{"formula": "Ge on Ga's site in free-standing monolayer GaS", "xc": "HSE", "remark": "not checked against measurements", "formation energy when neutral (from diamond-structure Ge and solid Ga) [eV]": 2.26}
{"formula": "otherwise bare Si(001)-(2×1)", "case": "reaction SiHCl2* → SiHCl* + Cl* (decomposition of an adsorbed fragment; the group's Cl moves to a surface Si atom that is three or more bonds from its site, and its Si atom bonds to a surface Si atom that is two bonds from its site) at the two atoms of one dimer (Si-SiHCl2 and Si-H), 2.36 nm² surface cell", "xc": "r²SCAN+rVV10", "zero-point correction to the activation barrier, from the start of the path [eV]": -0.02}
{"formula": "amorphous InGaO_x (In/Ga = 2/1)", "case": "In atom (bonded to 6 O at 2.09 to 2.34 Å), quenched structure 1, no defects", "xc": "HSE06 on r²SCAN geometries", "remark": "such values missed their lab check, which had only other elements; a learned potential made the glass", "¹¹⁵In NMR quadrupolar coupling parameter C_Q [MHz]": -157}
{"formula": "IGZO", "sg": "P2/m, monoclinic", "case": "indium–oxygen divacancy, no cation disorder, lowest-energy defect geometry at each charge", "xc": "HSE", "remark": "the supercell may bias an open shell's anisotropy; not checked against measurements", "algebraically smallest eigenvalue of P_ij, the elastic dipole tensor, in the 0 charge state (positive if the crystal expands) [eV]": -1.8, "intermediate principal elastic dipole component, charge 0 (sign convention: positive = expansive) [eV]": 4.3, "highest principal component of the elastic dipole tensor, P_max (charge state 0, positive for expansion of the host) [eV]": 8.9}